1. tetragonal Ti2TaNbN4 (space group I4/mmm): DFT-PBEsol unit cell dimension a 4.307 Å, c-axis lattice parameter 8.577 Å, ρ 8.885 g/cm^3, avg. NN distance r_NN 2.139 Å